Calculated properties

formula & space group & method & mean atomic volume [Å³ per atom] \\
\hline
tetragonal Nb4SiSb2 & #140 & r2SCAN & 19 \\
monoclinic Mn4Pb3SrS4Br8 & #6 & r²SCAN+U+rVV10 & 26 \\
BaRe2O8 & P31m & r2SCAN & 16 \\
monoclinic Ti3ZnBi2Sr2O12 & #7 & r2SCAN & 13 \\